[CCSD(T)//ωB97X-D3(BJ)] process AlCl(OSiH3)(g) + e⁻ → AlCl(g) + SiH3O⁺(g, rearranged) + 2e⁻ (remark: not checked against measurements): thermodynamic threshold energy at 0 K = 9.89 eV
[ωB97M-V//PBE0-D3(BJ)] gas-phase reaction PtMe2(cod) + NH3 → PtMe(NH2)(cod) + CH4, cod: 1,5-cyclooctadiene (remark: not checked against measurements; the barrier from the reactants' complex may be much higher): apparent enthalpy barrier of the single step at 298 K, relative to infinitely separated reactants = 159.7 kJ mol⁻¹, one-step Gibbs free energy barrier at 298 K and 1 bar relative to the separated reactants = 206 kJ mol⁻¹, one-step Gibbs free energy barrier at 500 K and 1 bar relative to the separated reactants = 238 kJ mol⁻¹, one-step Gibbs free energy barrier at 700 K and 1 bar relative to the separated reactants = 269 kJ mol⁻¹